{"formula": "SrPbP", "sg": "P4/nmm", "xc": "HSE12s", "lowest optical phonon at the zone centre (negative if imaginary) [cm⁻¹]": 42.83}
{"formula": "Hf4Nb4Ni3Pd", "sg": "I4mm", "xc": "HSE06", "remark": "doubtful: it includes the strain energy of another functional's geometry", "energy of mixing from HfNbPd and HfNbNi in the P4/nmm structure [meV/atom]": 9.164}
{"formula": "Pd2AuZn3", "sg": "P4/mmm", "case": "under 5 GPa", "xc": "HSE06", "density of states within about 0.2 eV of the Fermi level [states/eV per atom]": 0.198}
{"formula": "K2CaIBr3", "sg": "Cm", "xc": "HSE06", "theoretical band gap [eV]": 4.51}
{"formula": "Ga2AlP3", "sg": "P3m1", "case": "(0001) in-plane biaxial strain of +1%", "xc": "HSE06", "theoretical smallest direct gap [eV]": 2.648}
{"formula": "BaSrFe4P2As2", "sg": "Amm2", "xc": "HSE06", "density of states within about 0.4 eV of the Fermi level [states/eV per atom]": 0.318, "shear modulus (Hill average) [GPa]": 59.97, "Young's modulus (Hill average) [GPa]": 147.6, "highest zone-centre vibration of the computed cell [cm⁻¹]": 432.8, "Poisson's ratio (Hill average)": 0.231, "longitudinal speed of sound in a polycrystal [km/s]": 5.241}
{"formula": "CsLiZnTe2", "sg": "I-4m2", "xc": "PBEsol", "lowest optical phonon at the zone centre (negative if imaginary) [cm⁻¹]": 54.52, "mean electronic relative permittivity": 6.302, "long-wavelength refractive index (mean over directions)": 2.510, "birefringence (extraordinary less ordinary index)": -0.197}
{"formula": "InGa4P5", "sg": "R3m", "xc": "PET-OMat-S (machine-learned potential)", "energy of formation [eV per atom]": -0.36}
{"formula": "MgCdSeS", "sg": "I41md", "xc": "LDA", "remark": "doubtful: it includes the strain energy of another functional's geometry", "energy of formation [eV per atom]": -0.95}
{"formula": "Au2HgGeTe4", "sg": "I-42m", "case": "-1% uniaxial deformation along [100]", "xc": "HSE06", "energy relative to the unstrained cell [meV/atom]": 0.316, "uniaxial stress, positive in tension [GPa]": -0.313}
{"formula": "rock salt zirconium(IV) carbide", "case": "-2% uniaxial deformation along [111]", "experiment": "unstrained ZrC (NaCl type, Fm-3m): a = 4.683 Å (296 K); unstrained ZrC (cubic, Fm-3m): density 6.56 g/cm³ (theoretical density)", "xc": "r2SCAN", "lattice constant a [Å]": 4.694, "density [g/cm³]": 6.633, "mean distance to the nearest neighbour [Å]": 2.347, "shortest distance from C to its first shell of neighbours [Å]": 2.347, "longest distance from C to its first shell of neighbours [Å]": 2.347, "mean transverse strain [%]": 0.434}
{"formula": "BaZn2AgGe", "sg": "I4mm", "xc": "PET-MAD-S 1.6 (machine-learned potential)", "volume [Å³ per atom]": 22.4}
{"formula": "SrCaS2", "sg": "R-3m", "xc": "SCAN+rVV10", "volume [Å³ per atom]": 25.1}
{"formula": "SrYRu2Si2", "sg": "P4mm", "xc": "PBEsol", "lowest optical phonon at the zone centre (negative if imaginary) [cm⁻¹]": 111.2, "resistivity from phonons at 300 K (in the basal plane) [μΩ cm]": 73.41, "resistivity from phonons at 300 K (along c) [μΩ cm]": 48.08, "electron-phonon coupling constant λ": 0.361, "electrons' mean free path at 300 K [nm]": 3.369}
{"formula": "Na2ScInCl6", "sg": "R3", "case": "fixed Na2ScInBr6 cell", "xc": "PBEsol", "theoretical band gap [eV]": 3.08}
{"formula": "Li2SnI6", "sg": "R-3", "xc": "PET-OMAD-S+D3(BJ) (machine-learned potential)", "bulk modulus [GPa]": 22}